Calculated properties

InNiMg (Fddd, orthorhombic) by DFT-r2SCAN -> plasma frequency 4.08 eV, rms Fermi velocity 6.84 ×10⁵ m/s, resistivity times mean free path 21.5 ×10⁻¹⁶ Ω m², lowest plasma frequency 3.15 eV, highest plasma frequency 4.62 eV, resistivity times mean free path along best axis 18.1 ×10⁻¹⁶ Ω m²
La4AuTeSe2 (P2/m) by r2SCAN+rVV10 -> plasma frequency 2.58 eV, rms Fermi velocity 3.12 ×10⁵ m/s, resistivity times mean free path 25.5 ×10⁻¹⁶ Ω m², lowest plasma frequency 2.11 eV, highest plasma frequency 3.11 eV, resistivity times mean free path along best axis 17.9 ×10⁻¹⁶ Ω m²
BiIrMg (F-43m, cubic) by DFT-r2SCAN -> plasma frequency 5.66 eV, rms Fermi velocity 6.40 ×10⁵ m/s, resistivity times mean free path 10.6 ×10⁻¹⁶ Ω m²
MgNi9Ge2 (P4/mmm) by DFT-r2SCAN -> plasma frequency 2.75 eV, rms Fermi velocity 2.24 ×10⁵ m/s, resistivity times mean free path 17.8 ×10⁻¹⁶ Ω m², lowest plasma frequency 2.42 eV, highest plasma frequency 2.90 eV, resistivity times mean free path along best axis 16.5 ×10⁻¹⁶ Ω m²
GaZn11La (C2/m, monoclinic) by DFT-r2SCAN -> plasma frequency 5.62 eV, rms Fermi velocity 9.10 ×10⁵ m/s, resistivity times mean free path 15.2 ×10⁻¹⁶ Ω m², lowest plasma frequency 5.00 eV, highest plasma frequency 6.68 eV, resistivity times mean free path along best axis 11.3 ×10⁻¹⁶ Ω m²
Pd2SrP2 (P4/mmm, tetragonal) by DFT-r2SCAN -> plasma frequency 4.42 eV, rms Fermi velocity 6.13 ×10⁵ m/s, resistivity times mean free path 17.8 ×10⁻¹⁶ Ω m², lowest plasma frequency 4.33 eV, highest plasma frequency 4.60 eV, resistivity times mean free path along best axis 15.8 ×10⁻¹⁶ Ω m²
Au2Ag3Ca3 (P-62m, hexagonal) by DFT-r2SCAN -> plasma frequency 4.58 eV, rms Fermi velocity 7.48 ×10⁵ m/s, resistivity times mean free path 18.6 ×10⁻¹⁶ Ω m², lowest plasma frequency 4.30 eV, highest plasma frequency 4.71 eV, resistivity times mean free path along best axis 17.3 ×10⁻¹⁶ Ω m²
Fe3CeB2 (Cmmm, orthorhombic) by DFT-r2SCAN -> plasma frequency 3.23 eV, rms Fermi velocity 2.79 ×10⁵ m/s, resistivity times mean free path 14.5 ×10⁻¹⁶ Ω m², lowest plasma frequency 2.76 eV, highest plasma frequency 3.76 eV, resistivity times mean free path along best axis 12.2 ×10⁻¹⁶ Ω m²